Calculated properties

an O vacancy with added H near the interface of amorphous Al2O3 on ZnO(11-20) (0.5 Å from interface 1 on the ZnO side) was studied in TASK (remark: one site in one model; the passivant doesn't stay bonded at the defect; its depth differs with its charge; the same calculation in HSE06 missed its lab check), where its energy of the +3/+1 transition level relative to the valence-band edge of ZnO equals 1.01 eV.